DFT results

Nb2TcTi2 in C2/m | PBEsol | volume 16.2 Å³/atom